DFT results

Calculations on (cyclopentadienyl)trimethoxohafnium adsorbed on a full inhibitor layer of acetylacetone (enol) (bound by Hacac → C5H7O2* + ½ H2; 2.7 per nm²), less one molecule per cell, on clean Cu(111) (in-plane cell area 1.48 nm²) with rev-vdW-DF2//r2SCAN+rVV10 (remark: not checked against measurements; the inhibitors move aside, over an unknown barrier) yield a molecular adsorption energy (negative if bound) of -0.45 eV.
Calculations on the reaction [C6H4FN]H* + Hf(NMe2)4 → [C6H4FN]Hf(NMe2)3* + HNMe2 (Hf(NMe2)4 = tetrakis(dimethylamido)hafnium) at a full inhibitor layer of FC6H4NH2 (bound by FC6H4NH2 + OH* → C6H5NF* + H2O; 3.3 per nm²), less one molecule per cell, on a-HfO2 (6.7 OH/nm²) (in-plane cell area 1.19 nm²) with ωB97M-V//r2SCAN+rVV10 (remark: not checked against measurements; one patch of a glass that a learned potential made; other bonds change too) yield a reaction energy (from the separated reactants to the adsorbed products) of -1.46 eV and a reaction energy (from the separated reactants to the separated products) of -1.01 eV.